Simulation summary

formula; symmetry; method; remark; highest zone-center phonon frequency [cm-1]
ordered Cd0.25Hg0.75Se0.5Te0.5; Cmm2; PBEsol; without LO-TO splitting; 172
Hg3MnS2Te2; R-3m; PET-OMat-S (machine-learned potential); without LO-TO splitting; 191